First-principles data

At the r2SCAN+rVV10 level, a cubic silicon(100)/rhombohedral cadmium cyanamide (01$\bar{1}$2) stack shows a work of separation of 1.37 J/m², a shortest distance across of 1.79 Å and an interface dipole of 1.40 eV. At the r2SCAN+rVV10 level, F-43m ZnTe(110) on I-42d CuInSe2(110) shows a work of separation of 0.97 J/m², a shortest distance across of 2.42 Å and an interface dipole of -0.16 eV. According to r2SCAN+rVV10, an orthorhombic germanium selenide (100)/orthorhombic Te$_{2}$SO$_{7}$(110) stack has a work of separation of 0.31 J/m², a shortest distance across of 2.51 Å and an interface dipole of -0.52 eV. At the r2SCAN+rVV10 level, a cubic lead sulfide (100)/tetragonal digallium pentatelluride (121) stack shows a work of separation of 0.44 J/m², a shortest distance across of 2.33 Å and an interface dipole of -0.60 eV.